* ZnAl4As4Te [R3m], constrained to the ZnAl4As4Se lattice: optB86b-vdW theoretical smallest direct gap 1.462 eV
* Co3Ni2 [P4/mmm]: DFT (PBEsol) density of states within about 0.2 eV of the Fermi level 1.112 states/eV per atom, spin polarisation near the Fermi level -72.58 %, shear modulus (Hill average) 120.8 GPa, Young's modulus (Hill average) 310.2 GPa, elastic constant C11 443.5 GPa, elastic constant C12 95.31 GPa
* CoRh3Sb4S4 [R3]: rSCAN hole mass (harmonic mean over directions) 0.429 m_e
* MgAuSb [F-43m]: GW (G0W0@PBEsol) density of states within about 0.2 eV of the Fermi level 0.164 states/eV per atom, mean Fermi velocity 6.882 10⁵ m/s
* Mg2CdHg2Te5 [C2]: PET-OMAD-S (machine-learned potential) energy relative to the C222 order -0.243 meV/atom
* NaBi2S3F [P2_1/m]: PET-MAD-S 1.6 (machine-learned potential) (remark: without LO-TO splitting) top optical phonon 310 cm-1
* Ga5Al3Se5S3 [P3m1], +0.75% [1-100] uniaxial strain: HSE06+D3 theoretical band gap 1.87 eV
* Pb4Si7C [Pm]: optB88-vdW density of states within about 0.4 eV of the Fermi level 0.245 states/eV per atom
* Sc3Pd2Hg [P4/mmm]: DFT (PBEsol) lowest optical phonon at the zone centre (negative if imaginary) 61.55 cm⁻¹
* KNaBeGeF6 [R3]: DFT (PBEsol) mean electron mass 1.67 m_e
* FeAu2In [Pmmm], -1.5% [100] uniaxial strain: BEEF-vdW density of states within about 0.4 eV of the Fermi level 0.597 states/eV per atom, largest spin moment on one atom 2.588 μB
* Cu2CoS3 [Pmmn], +1% [001] uniaxial strain: r2SCAN meta-GGA longest distance from Cu to its first shell of neighbours 2.298 Å